Simulation summary

When BaCaIr$_{2}$N$_{2}$ (P$\bar{4}$m2) is calculated with DFT (r2SCAN), the electronic density of states near the Fermi level (within about 0.2 eV) is 0.290 states/eV per atom, the directionally averaged bare plasma frequency is 5.337 eV, the ab-plane unscreened plasma frequency is 6.487 eV, the mean ρ$_{0}$ × λ over crystal directions is 15.18 10⁻¹⁶ Ω m² and the basal-plane ρλ is 10.40 10⁻¹⁶ Ω m².